DFT results

compound & space group & case & theory & result \\
\hline
CrSbSe & P2$_1$3, no. 198 & (0 0 1) surface, 6.3 Å film & DFT (r2SCAN) & electron work function 4.90 eV \\
nickel diselenide & P$\bar{3}$m1, no. 164 & 2D form, 1 layer & TASK & theoretical band gap E$_g$ 0.28 eV \\
zinc metavanadate & Amm2, no. 38 & v$_\text{O}$[0] center (1-fold site), 36-atom cell & DFT (r2SCAN) & net magnetic moment of the simulation cell (spin only) 1.999 Bohr magnetons \\
Cs$_2$MgSnTe$_4$ & I$\bar{4}$2m, no. 121 & Ba$_\text{Cs}$ center, 1 in 8 & hybrid DFT (HSE06) & theoretical largest energy gap near the Fermi level 1.587 eV; theoretical energy separation between the highest filled and lowest empty states 0.000 eV \\